DFT results

At the PET-MAD-S 1.6 (machine-learned potential) level, YAlSi(10-10) surface (P-62m, No. 189) (18.1 Å thick film) shows a surface energy of 1.18 J/m².
At the r²SCAN+SOC level, Y2HfP3(110) surface (I4/mmm, No. 139) (13.6 Å thick film) (remark: doubtful: it includes the strain energy of another functional's geometry) shows a surface energy of 0.73 J/m².